DFT results

| Crystal | Symmetry | Case | Method | Remark | Result |
|---|---|---|---|---|---|
| TiS2 (titanium disulphide) | I41/amd | Ga_Ti, 1 out of 8 | LDA | - | substitution energy 3.7 eV |
| β-CrRbCl3 | C2/m | - | SOGGA | not the ground state | calculated band gap 0.2 eV |
| Zn2MgF6 | P-31m | (10-10) slab, 17.7 Å thick film | r²SCAN | - | calculated smallest direct gap 5.269 eV |
| Mo5W6Nb | Immm | H_i (q = 0), 24 atoms per supercell, pure elements as reference | HSE06 | doubtful: it includes the strain energy of another functional's geometry | formation energy 0.4 eV |
| Fe2Ir | C2/m | (100) surface, 8.3 Å film | HISS | doubtful: it includes the strain energy of another functional's geometry | surface energy 2.5 J/m2 |
| Rh4P4SeS3 | R3 | - | HSE06 | - | median energy of the optical transitions 4.687 eV; energy of mixing from RhPSe and RhPS in the P213 structure 11.50 meV/atom |
| NiCdRb2F6 | Fm-3m | In_Ni, 1 out of 4 | HSE06 | not the ground state; doubtful: the moment doesn't fit the electron count, so bands are partly filled on this k-mesh | calculated widest gap near the Fermi level 4.639 eV; calculated gap between filled and empty levels 0.000 eV; net spin moment of the cell 5.754 μB; largest spin moment on one atom 1.769 μB |
| FeB4 (iron tetraboride) | P63/mmc | (10-10) slab, 7.4 Å thick film | r²SCAN | - | density of states within about 0.2 eV of the Fermi level 0.265 states/eV per atom; spin polarisation near the Fermi level -20.99 %; largest spin moment on one atom 2.327 μB |
| MgTi5 | P-6m2 | (11-20) surface, 7.3 Å film | HISS | doubtful: it includes the strain energy of another functional's geometry | surface energy 1.8 J/m2 |
| Pt4Y3Ge4 | C2/m | Y_i (q = 0), 33 atoms per supercell, pure elements as reference | rev-vdW-DF2 | doubtful: it includes the strain energy of another functional's geometry | formation energy 2.4 eV |
| NiGe (nickel monogermanide) | P6/mmm | (10-10) slab, 14.3 Å thick film | PBEsol | - | work function 4.7 eV |
| HgCd5Se3Te3 | P3m1 | V_Se (q = 0) (site 2 of 3), 36 atoms per supercell, pure elements as reference | MACE-MPA-0 (machine-learned potential) | - | formation energy 2.8 eV |
| Ba4TeI4 | C2/m | (010) surface, 7.3 Å film | WC | doubtful: it includes the strain energy of another functional's geometry | surface energy 0.4 J/m2 |
| AgTi2 | I4/mmm | - | r²SCAN+SOC | - | density of states within about 0.4 eV of the Fermi level 0.734 states/eV per atom |
| MgV4O10 | Amm2 | - | PBEsol | - | density of states within about 0.4 eV of the Fermi level 0.232 states/eV per atom; spin polarisation near the Fermi level 82.47 %; largest spin moment on one atom 0.531 μB |
| GeBiTe3 | P-1 | Si_Ge, 1 out of 6 | PBEsol | - | calculated gap between filled and empty levels 0.000 eV |
| Sn2Ge3SiN8 | R3m | V_Sn (q = 0) (4-fold site), supercell of 28 atoms | r²SCANh | doubtful: the moment doesn't fit the electron count, so bands are partly filled on this k-mesh | calculated widest gap near the Fermi level 0.751 eV; calculated gap between filled and empty levels 0.000 eV; net spin moment of the cell 1.5 μB; largest spin moment on one atom 0.607 μB |
| NaRbSe | P4/nmm | - | LDA | - | calculated smallest direct gap 1.625 eV |
| Pd2Te3 | R-3m | neutral Pd vacancy, 35-atom cell, Te-rich | HSE06 | doubtful: it includes the strain energy of another functional's geometry | formation energy 0.0 eV |
| Ga3CuSc2 | P3m1 | (11-20) slab, 6.3 Å thick film | PBEsol | - | work function 4.2 eV |
| Mg2RaS3 | Immm | (010) slab, 13.0 Å thick film | PBEsol | - | surface energy 0.5 J/m2 |
| SrLaAsS | R3m | neutral S interstitial, 28-atom cell | HSE06 | - | calculated widest gap near the Fermi level 1.417 eV; calculated gap between filled and empty levels 1.417 eV |
| MoAs2 (molybdenum diarsenide) | Cmc21 | - | r²SCAN | - | formation energy -0.2 eV/atom |
| Sn2AsTe | R3m | - | r²SCAN | - | volume 29 Å³/atom |